Within rev-vdW-DF2, a vacancy of Mo beside O on S's site in free-standing monolayer 2H-MoS2 (remark: a lower bound, as the guest's own compounds aren't counted; not checked against measurements) is found to have a formation energy when neutral (Mo-rich, with O from O2 gas) of 4.13 eV and a formation energy when neutral (S-rich, with O from O2 gas) of 2.79 eV.
interstitial W inside the layer in free-standing monolayer 2H-WS2 was studied in HSE06 hybrid DFT (remark: the same atoms are lower as another defect; not checked against measurements), where its formation energy when neutral (from bcc W) equals 5.90 eV, its formation energy when neutral (W-rich) equals 5.90 eV and its formation energy when neutral (S-rich) equals 8.65 eV.
Within HSE06 hybrid DFT, Ni_W in free-standing monolayer 2H-WSe2 (remark: a hybrid suits the metal reservoir poorly; not checked against measurements) is found to have a formation energy when neutral (from fcc Ni and bcc W) of 3.68 eV.
Within HSE06 hybrid DFT, N on Se's site beside a vacancy of Se across the layer in free-standing monolayer 2H-MoSe2 (remark: a lower bound, as the guest's own compounds aren't counted; not checked against measurements) is found to have a formation energy when neutral (Mo-rich, with N from N2 gas) of 1.24 eV and a formation energy when neutral (Se-rich, with N from N2 gas) of 3.55 eV.